DFT results

r2SCAN run on InN (10-10) surface, 6.1 Å thick film finished: CBM depth below vacuum = 4.49 eV [lab value: InN (P63mc): electron affinity 5.8 eV]